DFT results

simple cubic selenium | PET-OMat-S (machine-learned potential) | incompressibility: 56 GPa [observed: Se (hexagonal, P3121): bulk modulus 7.9 GPa (piston displacement)]
tetragonal LN (No. 99) | AM05 | ΔE relative to R3m: -15.75 meV/atom
Co2SiO4 (Fd-3m), -1% uniaxial strain along [001] | DFT-PBE | magnetic moment: 0.86 μ_B/atom
α-boron (No. 166), +3.6% shear strain between [1-100] and [0001] | DFT-PBEsol | conduction-band effective mass: 0.67 m_0 [observed: unstrained B (β-rhombohedral, R-3m): electron mass 4.5 m_e]
trigonal Sn2SbAsTe5 (No. 156) | rev-vdW-DF2 | cell volume per atom: 31.1 Å^3/atom
Sr2BiTaO6 (P21/c) | DFT-PBEsol | a-axis lattice constant: 8.770 Å | b-axis length: 5.680 Å | cell length c: 5.912 Å | density ρ: 7.455 g/cm³ | nearest-neighbor distance averaged over all atoms: 2.137 Å | angle between the a and c axes of the conventional cell: 90.43 deg
Pt2Ge (Pnma), on the lattice of Co2Ge | DFT-PBE | DOS within ~0.4 eV of E_F: 0.318 states/eV per atom
orthorhombic Si2CGe (No. 25) | DFT-PBE (remark: without LO-TO splitting) | highest-frequency Γ mode without LO–TO splitting: 595 cm⁻¹
monoclinic ScGa2AlO6 (No. 8) | DFT (r2SCAN) (remark: doubtful) | directionally averaged hole effective mass (harmonic mean): 5.028 m_0
Cs2SeBr6 (Fm-3m) | DFT-PBEsol | lowest zone-center optical phonon frequency (negative if imaginary): 37.94 cm⁻¹ | average high-frequency dielectric constant: 4.501 | long-wavelength index of refraction (isotropic average): 2.122 | birefringence (n_e − n_o): 0.000
2H-Si0.5Ge0.5 | LAK | computed energy band gap: 1.02 eV [observed: Si0.5Ge0.5 (alloy, amorphous): optical gap 1.45 eV (film, hydrogenated a-Si,Ge:H, about 50 at.% Ge, glow discharge, Tauc plot)]
rhombohedral chromium trifluoride (No. 167), +1.2% biaxial strain in the (0001) plane | DFT-PBEsol | (0001) out-of-plane strain: -0.757 %